First-principles data

- clean monoclinic HfO2(-111) surface, surface Hf atom (bonded to 6 O, and to F of the adsorbate; 1.4 Å below the adsorbate-free surface's top heavy atom; one of 2 alike) beside intact adsorbed SiF4, coverage 0.76 × 10¹⁴ cm⁻²: HSE06 ΔSCF on r²SCAN+rVV10 geometries (remark: its lab check passed, but had no case like this; at best metastable, as a reacted form is lower; less sure for a transition metal in a compound) ΔBE(Hf 4f7/2) vs. the substrate peak 0.26 eV
- IGZO (#10), oxygen divacancy (V_O–V_O), Ga and Zn ordered in rows, charge +1, spin 1/2, on the O site with 3 In and 1 Zn at a mean 2.12 Å and the O site with 3 In and 1 Zn at a mean 2.12 Å, about C2h symmetry, nucleus: O with 1 Ga at 1.95 Å and 3 In at 2.18 to 2.26 Å, 2.18 Å from the atom with the most spin, mean of 4 alike: r²SCAN on HSE06 geometries (remark: this charge is never the stable one) e²qQ/h for ¹⁷O -1.59 MHz, spin density integrated over the atom's Voronoi cell 0.026 electrons
- Ga-Zn-O in the amorphous phase (Ga:Zn at. ratio 1:5), O atom (neighbours Zn at 1.91 Å (which has 4 O), Zn at 1.99 Å (4 O), Zn at 2.02 Å (5 O), Zn at 2.03 Å (4 O); 3.3 Å from the defect) at an O vacancy (charge 0; the missing O was bonded to 2 Ga and 1 Zn; nearest metals Ga at 1.3 Å, Ga at 1.5 Å, Zn at 2.6 Å, Zn at 3.1 Å and Zn at 3.1 Å): LAK on r²SCAN geometries (remark: such values missed their lab check; a learned potential made the glass) ¹⁷O C_Q -1.70 MHz, quadrupolar asymmetry 0.76
- 2H-aluminum nitride, substitutional germanium impurity at the aluminum site neighboring a substitutional scandium impurity at the aluminum site (Ge_Al–Sc_Al), charge 0, spin 1/2, about C1 symmetry, nucleus: Sc with 4 N at 2.05 to 2.10 Å, part of the defect, 2.86 Å from the atom with the most spin: r²SCAN on HSE06 geometries (remark: this charge is never the stable one) spin density integrated over the atom's Voronoi cell 0.195 electrons